Calculations on potassium cerium phosphide (K$_3$CeP$_2$) [Ibam] with r2SCAN+rVV10 yield an electron effective mass m* of 0.79 m₀.
Calculations on pyrochlore Cd$_2$Sb$_2$O$_7$ with r2SCAN yield a V$_{zz}$ at the Cd nucleus of -17.4 ×10²¹ V/m², a Cd quadrupolar asymmetry parameter η$_Q$ of 0.00, a V$_{zz}$ at the Sb nucleus of -1.23 ×10²¹ V/m², a Sb quadrupolar asymmetry parameter η$_Q$ of 0.00, a modulus of the antimony nuclear quadrupole coupling e²Qq/h of 16.2 MHz and a frequency of the uppermost Sb NQR line of 4.85 MHz.
With r2SCAN + SOC, we obtain for potassium thallium rhodium bromide (K$_2$TlRhBr$_6$) [R$\bar{3}$] a spin splitting of the valence band of 0.00 meV, a coefficient α of the SOC-induced valence-band spin splitting of 0.00 eV Å, a CB spin splitting of 0.00 meV and a spin-splitting coefficient α$_{CB}$ of 0.00 eV Å.
Calculations on CaCd2P2 [P-3m1] with r2SCAN yield an electron effective mass m* of 0.18 m₀.